First-principles data

We ran LAK with a full core hole on r²SCAN geometries on an O atom (neighbours Ga at 1.85 Å (which has 4 O), Ga at 1.96 Å (5 O), In at 2.16 Å (5 O)) in amorphous InGaZnO4 (quenched, defect-free, sample ID 1, 1 eV broadening applied, energy calibrant: measured ZnO peak) (remark: not checked against measurements; a learned potential made the glass) and found that its oxygen K-edge photoabsorption cross section at peak 1 of 2 is 1.25 Mb and its X-ray absorption cross-section σ at the 2nd of 2 O K-edge peaks is 0.43 Mb.